Simulation summary

Within SevenNet-l3i5 (machine-learned potential), the neutral point defect V(Ni) (site 5 of 5) in intermetallic MnFeNi14 [P4/mmm, No. 123] (32-atom cell, from the pure elements) is found to have a ΔEf of 1.30 eV. Within PET-MAD-S 1.6 (machine-learned potential), the neutral point defect V(Pb) (next to 1 S and 5 Se) in Pb5SSe3Te [I4mm, No. 107] (30-atom cell, from the pure elements) is found to have a ΔEf of 1.71 eV. A neutral Sb-on-In antisite (next to 4 Sb) in In3Ga2P2Sb3 [Cm] (30-atom cell, from the pure elements) was studied in SCAN (remark: doubtful: it includes the strain energy of another functional's geometry), where its ΔEf equals 1.46 eV. Within DFT (PBEsol), the neutral point defect V(In) (site 2 of 4) in indium gallium arsenide In2GaAs3 [Pm, No. 6] (24-atom cell, from the pure elements) (remark: doubtful) is found to have a ΔEf of 3.08 eV. The neutral point defect V(Rh) (site 3 of 3) in lanthanum manganese rhodium germanide La2MnRh4Ge3 [P-4m2, No. 115] (30-atom cell, from the pure elements) was studied in PET-OMat-S (machine-learned potential) (remark: not the ground state), where its ΔEf equals 1.56 eV. The neutral point defect V(F) in cesium technetium fluoride Cs2TcF6 [P-3m1, No. 164] (27-atom cell, from the pure elements) was studied in DFT (r2SCAN), where its ΔEf equals 4.60 eV. Within MS1, a neutral N interstitial in Ti3Si2 [P4/mbm] (30-atom cell, Ti-rich) (remark: doubtful: it includes the strain energy of another functional's geometry) is found to have a ΔEf of -2.19 eV. Within BLYP, the neutral point defect V(Al) in intermetallic Ca2RhAl3 [R-3m, No. 166] (24-atom cell, from the pure elements) (remark: doubtful: it includes the strain energy of another functional's geometry) is found to have a ΔEf of 1.23 eV. A neutral In-on-Ga antisite in Zr2InGa2 [P4/mbm] (30-atom cell, from the pure elements) was studied in SevenNet-l3i5 (machine-learned potential), where its ΔEf equals 1.02 eV. Within r2SCAN+rVV10, the neutral point defect V(Te) in a sheet of ordered NiTe0.5Se1.5 (36-atom cell, from the pure elements) is found to have a ΔEf of 0.39 eV. A neutral Ge interstitial in Sr2Au4ZnGe3 [P-4m2] (30-atom cell, from the pure elements) was studied in DFT (LDA) (remark: doubtful: it includes the strain energy of another functional's geometry), where its ΔEf equals 1.46 eV. A neutral Cr vacancy (site 3 of 5) in Ta2NbCr5N4 [P4mm] (48-atom cell, from the pure elements) was studied in MACE-MPA-0 (machine-learned potential), where its ΔEf equals 2.33 eV. Within DFT (PBEsol), the neutral point defect V(In) (site 3 of 3) in yttrium indium gallium nitride Y3In3Ga2N8 [Pm, No. 6] (32-atom cell, from the pure elements) (remark: doubtful) is found to have a ΔEf of 6.30 eV. Within HSE06+D3(BJ), the neutral point defect Ta(i) in TaHfSSe3 [P3m1, No. 156] (24-atom cell, from the pure elements) (remark: doubtful: it includes the strain energy of another functional's geometry) is found to have a ΔEf of -0.10 eV. The neutral point defect C(i) in intermetallic PtZn7 [Fm-3m, No. 225] (32-atom cell, Zn-rich) was studied in DFT (r2SCAN), where its ΔEf equals 2.93 eV. Within r2SCAN+SOC, the neutral point defect Xe(i) in palladium zinc fluoride PdZn2F6 [P-31m, No. 162] (27-atom cell, from the pure elements) (remark: doubtful: it includes the strain energy of another functional's geometry) is found to have a ΔEf of 2.62 eV.